Mg₆P₃BrCl₂ (R32) | DFT-PBEsol | theoretical energy band gap: 1.01 eV
CoPtPd₄Ni₂ (R3m) | EAM (force field) (remark: doubtful: the cell and its end members may not have kept one structure) | mixing enthalpy with respect to R3m CoPd₂Ni and R3m PtPd₂Ni: -3.920 meV per atom
FeSb₂, (010)-oriented film, about 13 Å thick, with Sn for the outermost Sb | DFT-PBEsol (remark: doubtful) | magnetic moment per atom: 0.24 μB/atom
rhombohedral K₂Sn₂O₃ | DFT-r2SCAN | formation enthalpy: -1.59 eV per atom
CdSiNSb (112̄0) (P3m1), 7.8 Å film | DFT-r2SCAN | ionization potential (IP): 5.00 eV
ZnIn₂ (101) (I4/mcm), 10.9 Å film | DFT-PBEsol | DOS within ~0.2 eV of EF: 0.495 states/eV per atom
PtS₂ (P3̄m1), nanosheet, 4 layers | DFT-PBEsol | theoretical Eg (direct): 0.985 eV
Ta₃Cu (111) (Pm3̄m), 4.6 Å film | DFT-PBEsol | theoretical energy band gap: 0.00 eV
ordered Bi₂Te₂.₅Se₀.₅ (R3m) | PBE+D3(BJ) | V/N: 32.7 Å³/atom
AlCu (P2₁/m) | DFT-PBEsol | minimum nearest-neighbour distance: 2.501 Å
lacunar spinel GaTa₄Se₈, neutral Ga-on-Se antisite defect (GaSe) (3-fold site), 26-atom cell | DFT-r2SCAN | DOS within ~0.4 eV of EF: 0.336 states/eV per atom
Ti₂MoNi (Fm3̄m), neutral Ti-on-Ni antisite defect (TiNi), 32-atom cell, from the pure elements | DFT-PBEsol | formation energy: 1.25 eV
trigonal Se (P3₂21), neutral vacancy (VSe), 27-atom cell | DFT-PBEsol | mean radial displacement of the defect's first coordination shell (positive outward): -0.210 Å | maximum host-atom displacement Δr_max: 0.253 Å
Hf2MoWO10 (Pm) | DFT-PBEsol (remark: doubtful: the cell and its end members may not have kept one structure) | mixing enthalpy with respect to Pmc21 HfWO₅ and Pmc21 HfMoO₅: 0.556 meV per atom
ThWB₄ (Cmmm) | DFT-r2SCAN | DOS within ~0.4 eV of EF: 0.301 states/eV per atom
beta-SrSi₂ (I4₁/amd), neutral vacant Si site (VSi), 30-atom cell | DFT-PBE | mean radial displacement of the defect's first coordination shell (positive outward): 0.066 Å | maximum host-atom displacement Δr_max: 0.125 Å
ordered Ga₀.₆₂₅Al₀.₃₇₅As (P3m1), neutral As-on-Al antisite defect (AsAl) (site 3 of 3), 48-atom cell | DFT-r2SCAN | mean radial displacement of the defect's first coordination shell (positive outward): 0.144 Å | maximum host-atom displacement Δr_max: 0.181 Å
hexagonal close-packed Ni (0001), 14.1 Å film | DFT-PBEsol | γ_surf: 2.21 J/m² [observed: Ni (Fm-3m): mean surface energy 2.28 J/m² (crystal-vapor)]
SnPtSSe3 (P3m1) | PBE+D3(BJ) | unit-cell edge length a: 3.772 Å | unit-cell parameter c: 10.66 Å
rock-salt TiN (Fm-3m), (110) surface, 4.5 Å film | DFT-PBE | DOS within ~0.2 eV of EF: 0.557 states/eV per atom
ScInN2 (P3m1), neutral Sc-on-In antisite (site 1 of 3), 36-atom cell | DFT-r2SCAN | mean radial displacement of the defect's first coordination shell (positive outward): -0.036 Å | maximum host-atom displacement Δr_max: 0.058 Å
SiC (P-6m2), sheet, 3 layers | DFT-HSE06 | theoretical Eg (direct): 2.888 eV [observed: bulk SiC (3C, F-43m): smallest direct gap 5.8 eV (X5v-X1c critical point transition, assigned with band calculation, reflectivity)]
Ge₃Si₂C (P3m1), neutral vacant C site (VC), 24-atom cell | DFT-PBE | DOS within ~0.4 eV of EF: 0.188 states/eV per atom
diamond cubic Si (Fd-3m), (001) surface, 5.5 Å film, hydrogen-capped | DFT-PBE | E_vac − E_CBM: 3.38 eV